According to MACE-MPA-0 (machine-learned potential), FeNi₄Cd₃ [No. 123] has a B_0 of 117 GPa. According to PET-OMat-S (machine-learned potential), TaFeNi2 [I4/mmm] has a B_0 of 170 GPa. According to PET-OMat-S (machine-learned potential), MgGa₂Te₄ [No. 39] has a B_0 of 25 GPa. At the PET-OMat-S (machine-learned potential) level, Cu2MnGeSe4 [I-42m] shows a B_0 of 58 GPa.